Simulation summary

HfZrO4 (HZO) [Pc, #7], N-Al pair (N_O–Al_Zr), polar orthorhombic phase, Hf and Zr in alternate (001) planes, charge +1, spin 1/2, on the O site with 1 Hf and 2 Zr at a mean 2.11 Å, about C1 symmetry, nucleus: Zr with 7 O at 2.09 to 2.31 Å, 3.13 Å from the atom with the most spin | hybrid DFT (HSE06) (remark: the isotropic part lacks core polarization) | axial ⁹¹Zr hyperfine coupling b (A∥ = a + 2b) -2.35 MHz
a-InGaZnO (In:Ga:Zn = 5:1:6), In atom (bonded to 6 O; 3.68 Å from the defect) at an O vacancy holding one H (charge -1; as H on metal; the missing O was bonded to 2 In and 1 Ga; nearest metals Ga at 1.6 Å, In at 1.7 Å, In at 2.4 Å, Zn at 3.3 Å and Zn at 3.7 Å) | DFT (r2SCAN) (remark: not checked against measurements; a learned potential made the glass; it may ionize in a larger cell; metals trap two of the electrons, and in HSE06 such forms are almost never as stable as charge +1; without the cell's charged background, about 0.2 eV higher per unit of positive charge; with the core hole its sign may differ) | initial-state In 1s binding-energy shift (relative to its element's mean in the defect-free film) 0.02 eV | initial-state In 1s binding-energy shift (relative to the same atom without the defect) -0.11 eV
Si-doped Σ9 (221)[1-10] symmetric tilt grain boundary in bcc W, one solute atom per 0.90 nm² | DFT (r2SCAN) (remark: not checked against measurements) | free-surface segregation energy from a substitutional site in bulk W (negative if bound) (solute left where the cleavage finds it) -1.71 eV
O-doped Σ9 (114)[1-10] symmetric tilt grain boundary in fcc Rh, interstitial, 3.26 solute atoms per nm² | PBEsol + Landauer transport (remark: the same calculation in r2SCAN missed its lab check on pure metals' clean boundaries; may not be converged) | specific resistance added to the clean boundary's 0.162 fΩ m² | specific resistance 0.581 fΩ m² | mean electron reflection probability 57.8 % | Landauer conductance per area 0.9941 ×10¹⁵ S/m²
trigonal V2N (divanadium nitride) [P-31m, #162], O bound to the N vacancy, the lowest of the inequivalent N sites | r2SCAN+rVV10 on rescaled r2SCAN geometries (remark: not checked against measurements; includes the vacancy's move to another kind of site) | log10 of the vacancies per host atom needed to trap half of the O (100 °C) -28.6 | log10 of the vacancies per host atom needed to trap half of the O (400 °C) -15.8 | log10 of the vacancies per host atom needed to trap half of the O (800 °C) -9.8
hexagonal SiC (silicon carbide) [P6_3mc, #186], wurtzite structure, in tension along [2-1-10], other stresses relaxed | DFT-PBEsol | true tensile stress (at 30% tensile strain) 57.8 GPa
cubic Ag (silver) [Fm-3m, #225], in tension along [111], other stresses relaxed | DFT (r2SCAN) | strain energy (at 1% tensile strain) 0.6 meV/atom | strain energy (at 2.5% tensile strain) 3.6 meV/atom | strain energy (at 5% tensile strain) 14.3 meV/atom | strain energy (at 7.5% tensile strain) 31.1 meV/atom
gaseous AlH(OMe)2, name: hydridodimethoxoaluminium | G0W0@ωB97X-D3(BJ)//ωB97X-D3(BJ) (remark: not checked against measurements) | binding energy of occupied level 8 (counted from the highest, with levels of like energy grouped) 16.7 eV | binding energy of occupied level 9 (counted from the highest, with levels of like energy grouped) 22.3 eV | binding energy of occupied level 10 (counted from the highest, with levels of like energy grouped) 30.6 eV
B_Si near the interface of SiO2 with the polar (0001) and (000-1) faces of 4H-SiC, 1.5 Å into the 4H-SiC from interface 2, the C face, (000-1), of 4H-SiC against SiO2, at a site bonded to 4 C | TASK (remark: one site in one model; the same calculation in HSE06 missed its lab check) | transition level above valence band of 4H-SiC (+1/0) 0.44 eV | transition level above valence band of 4H-SiC (0/-1) 0.67 eV
amorphous In-Zn-O with In:Zn = 2:1, In atom (bonded to 5 O; 3.52 Å from the defect) at an O vacancy holding one H (charge -1; as H on metal; the missing O was bonded to 3 In; nearest metals In at 1.8 Å, In at 2.0 Å, In at 3.0 Å, In at 3.5 Å and Zn at 3.5 Å) | LAK on r2SCAN geometries (remark: such values missed their lab check, which had only other elements; a learned potential made the glass; it may ionize in a larger cell; metals trap two of the electrons, and in HSE06 such forms are almost never as stable as charge +1; includes a lasting rearrangement of the glass) | quadrupole coupling C_Q of ¹¹⁵In -182 MHz
α-cristobalite SiO2(101) slab bearing 4.9 single silanols (≡Si-OH) per square nanometer of surface, band of the C-H stretch of CH bonded to two C and O (2 modes per cell) at the reacting site after the step O-SiMe3* + [AlMe2(OiPr)]2 → O-Al2Me3(OiPr)2* + SiMe4 (earlier: SiMe3(NMe2) binds at O-H and loses NMe2 as HNMe2), 1.6 nm² cell | DFT-PBEsol (remark: not checked against measurements; the product may have lower forms; rough, from few k-points) | infrared intensity (per cell, summed over both in-plane directions) 1.3 km/mol
H3PO4-mediated Ta–O bond scission in the Ta2O5 model cluster TaO(OH)2-OTaO(OH)2 in water, 3 further explicit waters, etchant at 1 mol/L, a path on which the metal first binds the new group | r2SCAN-D4/SMD//B3LYP-D4 (remark: this method missed its lab check; the metal has fewer neighbors than in many solids, so may react far more easily than its film; the metal may hold too few waters; ωB97M-V's barriers on metals are below measured ones; forms with a further bridge, which can be much lower, were left out) | Gibbs energy barrier at 25 °C (largest rise from the reactants or any minimum reached first) 61.3 kJ/mol | log10 of the Eyring rate per bond in s⁻¹ (25 °C, 1 mol/L of etchant) 2.0